Calculated properties

Formula; Space group; Functional; Result
UNb2O7; Cmcm; DFT-r2SCAN; "density 6.85 g/cm³; E_hull (compound itself excluded from the hull) -2 meV per atom; energy of cohesion 6.95 eV/atom; density of states at the Fermi energy 0.09 per eV per atom"
trigonal Ca7GeRu16O48; P31m; DFT-HSE06; calculated band gap Eg 1.48 eV